| crystal | symmetry | case | method | result |
|---|---|---|---|---|
| hexagonal B3 Fe1 | P-6m2, no. 187 | - | DFT-r2SCAN | volume 7 Å³/atom |
| L12 Cu3Ag | Pm-3m | (221) surface | DFT-r2SCAN | surface energy 1.4 J/m2 |
| monoclinic B8 Li1 Mo3(20-1) surface | C2/m, no. 12 | - | DFT-r2SCAN | surface energy 1.8 J/m2 |
| rhombohedral Cu6 F42 Mn1 Sb6 Ti1 | R-3, no. 148 | - | DFT-r2SCAN | volume 15 Å³/atom |